PBEsol gives a Te substitutional on Se (TeSe) in Cd4AsSe2I (space group I-42m) (1 of 8 replaced) a substitution energy E_sub of 0.36 eV.

WC gives GaB4As5 (space group Imm2) a calculated energy band gap of 0.59 eV.

r²SCAN predicts that a (010)-oriented surface of Ga2Al2PSb3 (space group Cm) (film 4.2 angstroms in thickness) has a calculated energy band gap of 1.74 eV.

r²SCAN predicts that a neutral Mg vacancy (site 2 of 2) in Mg3Hf2TiN6 (space group C2/m) (36-atom cell, from the pure elements) has a formation enthalpy of 6.07 eV.